Calculated properties

r2SCAN gives a magnesium–nitrogen defect pair (Mg_B–N_B) in hexagonal BN (at the measured lattice, charge -1, atom: N with 2 B at 1.38 to 1.39 Å and 1 Mg at 1.91 Å, 1.6 Å from the defect) a ground-state q_Bader(N) of -2.20 e and a defect-induced change in the Bader charge on nitrogen of 0.02 e. HSE06 on r2SCAN geometries predicts that an O atom (bonded to 3 In; to 4 In without the defect; 2.41 Å from the defect) at an O vacancy holding one H (charge +1; as H on metal; the missing O was bonded to 2 In, 1 Ga and 1 Zn; nearest metals Ga at 1.9 Å, Zn at 2.1 Å, In at 2.3 Å, In at 2.7 Å and In at 3.2 Å) in amorphous phase of In-Ga-Zn-O with 3:2:1 cation stoichiometry (remark: such values missed their lab check; a learned potential made the glass) has a ¹⁷O quadrupole coupling C_Q (eQV_zz/h) of 4.85 MHz. r2SCAN on HSE06 geometries gives S on C's site next to Ti on Si's site in 4H-SiC (P63mc) (4H polytype, charge +1, spin 1/2, on the quasi-cubic site of C and the quasi-cubic site of Si, about Cs symmetry) (remark: not fully relaxed) a total carbon spin population of 0.13 electrons, a total sulfur spin population of 0.04 electrons, a total silicon spin population of 0.15 electrons and a total titanium spin population of 0.68 electrons. binary-encounter-Bethe (BEB) theory on G0W0 levels//ωB97X-D3(BJ) predicts that gaseous LaMe3 (name: trimethyllanthanum) (remark: not checked against measurements) has a total electron impact ionisation cross-section at 70 eV of 18.1 Å², a total electron impact ionisation cross-section at 100 eV of 17.0 Å², a total electron impact ionisation cross-section at 200 eV of 12.9 Å², a total electron impact ionisation cross-section at 500 eV of 7.31 Å² and a total electron impact ionisation cross-section at 1000 eV of 4.36 Å². LAK on r2SCAN geometries gives an In atom (neighbours O at 2.10, 2.13, 2.15, 2.15 and 2.20 Å; nearest metal Zn at 3.24 Å; 2.14 Å from the defect) at an O vacancy (charge +2; the missing O was bonded to 2 In, 1 Ga and 1 Zn; nearest metals In at 2.1 Å, Zn at 2.3 Å, Ga at 2.5 Å, In at 2.7 Å and In at 3.4 Å) in amorphous In-Ga-Zn oxide (In:Ga:Zn = 4:2:3) (remark: such values missed their lab check, which had only other elements; a learned potential made the glass) a QCC C_Q for In-115 of 236 MHz and a η (EFG) of 0.19. ωB97M-V//ωB97X-D3(BJ) predicts that gaseous Hf(iPr)(NMe2)3 (name: tris(dimethylamido)(isopropyl)hafnium) has a ΔE for cation relaxation from the neutral equilibrium structure of -0.78 eV. r2SCAN gives (111) cleavage through a layer of interstitial H in cubic C (Fd3̄m) (1 H per 2 primitive in-plane unit cells (planar density 9.12 × 10¹⁴ cm⁻²), electrically neutral cell, cleaved between layers initially 1.54 Å apart, H on the relaxed fracture surface) (remark: may depend on the slab's thickness; may be a surface state) an ionisation potential of the surface with H (vacuum level minus highest occupied level) of 3.80 eV. ωB97M-V//r2SCAN+rVV10 gives the etch reaction MgCl2(s) + PF3(g) → MgCl2(PF3)(g) of bulk MgCl2 (R-3m) (remark: only r2SCAN+rVV10 has a lab check's verdict) a ΔE_rxn per atom removed (overall reaction) of 2.46 eV. PBEsol gives randomly placed interstitial F atoms in Nb (Im-3m) (6.0 per 100 lattice sites) a typical nearest-neighbor distance d(F–F) of 4.14 Å, a typical interatomic distance from fluorine to the closest niobium atom of 2.08 Å and a typical nearest-neighbor distance d(Nb–Nb) of 2.76 Å. TASK on r2SCAN+rVV10 geometries gives a ferroelectric Pca2_1 Hf₀.₅Zr₀.₅O₂(001) film sandwiched between Ti-terminated TiN(111) electrodes under short-circuit conditions (8 cation planes thick, ordered alloy, rock-salt TiN strained to fit the film, abrupt single-domain model, polarization counted from cubic fluorite, with Hf in place of all the outermost cations at its top interface, polarized toward the top interface) (remark: the same calculation in HSE06 missed its lab check) an electron barrier height for polarization directed away from the interface of 1.15 eV, an n-type SBH (polarization into the interface) of 1.19 eV, a hole barrier Φ_h at the interface with negative bound polarization charge of 4.21 eV and a hole Schottky barrier height with polarization pointing toward the interface of 4.17 eV. HSE06 ΔSCF on r2SCAN geometries gives an indium–silicon defect pair (In_Ge–Si_Ge) in diamond-cubic Ge (Fd3̄m) (at the measured lattice, charge -1, atom: In with 1 Si at 2.52 Å and 3 Ge at 2.56 Å, part of the defect) (remark: such values missed their lab check, which had only other elements; one k-point can split like atoms by about 0.3 eV) an In 3d BE shift referenced to the indium-on-germanium defect with charge -1 of -0.01 eV. RPBE on r2SCAN geometries predicts that Y solute in cubic Al (Fm3̄m) (remark: the same calculation in r2SCAN missed its lab check on differences between solutes) has an equilibrium vacancy-mechanism diffusion activation energy Q, measured from its lowest-energy site of 0.88 eV. r2SCAN predicts that an ordered alloy with Ru substituting for 1 of 16 W atoms in W (Im3̄m) (charge-neutral W₁₅Ru cell with Pm-3m symmetry, uniaxial tensile loading along [100], all other stress components relaxed to zero) has a dilatation at 1% applied strain in tension of 0.4 %, a dilatation at 2.5% applied strain in tension of 1.1 %, a dilatation at 5% applied strain in tension of 2.1 %, a dilatation at 7.5% applied strain in tension of 3.0 %, a dilatation at 10% applied strain in tension of 3.8 % and a dilatation at 12.5% applied strain in tension of 4.3 %. r2SCAN gives Sn at the coincidence interface of Ru(0001) with bcc Ta(110) (Γ = 1/0.76 atoms/nm², 6:5 interface supercell, twisted by 19.5°, Ta lattice strained 0.2% and -1.8%) (remark: not checked against measurements; an idealized interface, with no sites tried inside the Ta; the conductor would break within itself first) a free-surface segregation energy of a solute from a substitutional site in bulk Ru to the Ru fracture surface (negative if bound) of -2.49 eV. HSE06 on r2SCAN geometries predicts that an O atom (bonded to 2 Ga and 1 Zn; 3.02 Å from the defect) at interstitial H (charge -1; as H on metal; nearest metals In at 1.7 Å, Ga at 1.8 Å, Ga at 2.5 Å, Zn at 3.1 Å and Ga at 3.4 Å) in amorphous In-Ga-Zn oxide (In:Ga:Zn = 1:2:1) (remark: such values missed their lab check; a learned potential made the glass; usually not the lowest form at this charge; includes a lasting rearrangement of the glass) has a ¹⁷O quadrupole coupling C_Q (eQV_zz/h) of 5.68 MHz. harmonic transition-state theory on rev-vdW-DF2 predicts that the reaction Mo(C6H6)* → Mo(cyclo[CCHCHCHCHCH])* + H* on Mo(321) (remark: this method missed its lab check on barriers; an adsorbate's ring lies on the surface, and has nearly left its metal; the barrier may be too low, as DFT didn't follow the whole path) has a decadic logarithm of the forward rate coefficient in s⁻¹ at 200 °C of 6.4, a decadic logarithm of the forward rate coefficient in s⁻¹ at 300 °C of 7.6, a decadic logarithm of the forward rate coefficient in s⁻¹ at 400 °C of 8.5 and a log10 of the reverse rate constant in s⁻¹ at 300 °C, per site at unit coverages of 3.5.